First-principles data

crystal	space group	case	method	remark	result
cristobalite-like GeSe$_2$	I-42d	Ag interstitial defect, each chemical potential set to the energy per atom of the pure element	rev-vdW-DF2 with HSE06 band edges	a lower state may be missing; not checked against measurements	energy of defect formation with the Fermi level at the gap centre 0.16 eV; favored charge state for the Fermi level at the gap center 1 e
zinc-blende ZnS	F-43m	interstitial Fe, with the pure elements as reservoirs	r²SCAN with HSE06 band edges	a lower state may be missing; not checked against measurements	energy of defect formation with the Fermi level at the gap centre 2.52 eV; favored charge state for the Fermi level at the gap center 1 e
cadmoselite (CdSe)	-	Fe interstitial defect, each chemical potential set to the energy per atom of the pure element	DFT-HSE06	a lower state may be missing; a hybrid suits this metal reservoir poorly; not checked against measurements	energy of defect formation with the Fermi level at the gap centre 0.59 eV; favored charge state for the Fermi level at the gap center 2 e; defect formation energy at the valence band maximum (q = +2) -0.99 eV; defect formation energy at the valence band maximum (q = +1) 0.21 eV
rutile GeO$_2$	-	Sr on the Ge site, each chemical potential set to the energy per atom of the pure element	rev-vdW-DF2 with HSE06 band edges	not converged with the cell's size; not checked against measurements	energy of defect formation with the Fermi level at the gap centre 4.49 eV; favored charge state for the Fermi level at the gap center -2 e
Al$_2$AsSb	P-4m2	W interstitial defect, ordered compound, μ$_i$ set to the pure elements	DFT-HSE06	a lower state may be missing; a hybrid suits this metal reservoir poorly; not checked against measurements	energy of defect formation with the Fermi level at the gap centre 3.66 eV; favored charge state for the Fermi level at the gap center 1 e; defect formation energy at the valence band maximum (q = +2) 2.75 eV; defect formation energy at the valence band maximum (q = +1) 2.99 eV; defect formation energy at the valence band maximum (q = 0) 3.88 eV
Dy$_2$O$_3$	Ia-3	Se on the O site, each chemical potential set to the energy per atom of the pure element	r²SCAN with HSE06 band edges	the guest's 4f shell is frozen; not checked against measurements	energy of defect formation with the Fermi level at the gap centre 4.85 eV; favored charge state for the Fermi level at the gap center 0.00 e
Bi$_3$SbTe$_6$	R-3m	P on the Te site, ordered alloy, Wyckoff position 6c with 3 Bi neighbors at an average distance of 3.07 Å, chemical potentials of the pure elements	r²SCAN+rVV10 with HSE06 band edges	not checked against measurements	energy of defect formation with the Fermi level at the gap centre 1.04 eV; favored charge state for the Fermi level at the gap center -1 e
rhombohedral Bi2Se3	R-3m	I on Se's site, on the 6c site with 3 Bi neighbours at a mean 2.85 Å, with the pure elements as reservoirs	r²SCAN+rVV10 with HSE06 band edges	not checked against measurements	energy of defect formation with the Fermi level at the gap centre -0.04 eV; favored charge state for the Fermi level at the gap center 1 e
wurtzite InN	P63mc	interstitial Li, with the pure elements as reservoirs	r²SCAN with HSE06 band edges	an unsure finite-size correction; a lower state may be missing; not checked against measurements	energy of defect formation with the Fermi level at the gap centre -1.34 eV; favored charge state for the Fermi level at the gap center 1 e
Al$_3$As$_4$In	P-43m	Ge on the As site, ordered compound, μ$_i$ set to the pure elements	r²SCAN with HSE06 band edges	not checked against measurements	energy of defect formation with the Fermi level at the gap centre 1.48 eV; favored charge state for the Fermi level at the gap center -1 e
MgO$_2$Zn	Pmc2$_1$	Fe on the Zn site, ordered compound, μ$_i$ set to the pure elements	DFT-HSE06	a hybrid suits this metal reservoir poorly; not checked against measurements	energy of defect formation with the Fermi level at the gap centre -0.90 eV; favored charge state for the Fermi level at the gap center 1 e; defect formation energy at the valence band maximum (q = +1) -2.83 eV; defect formation energy at the valence band maximum (q = 0) 0.15 eV
CaF2	Fm-3m	Bi on Ca's site, with the pure elements as reservoirs	rev-vdW-DF2 with HSE06 band edges	not checked against measurements	energy of defect formation with the Fermi level at the gap centre 5.50 eV; favored charge state for the Fermi level at the gap center 1 e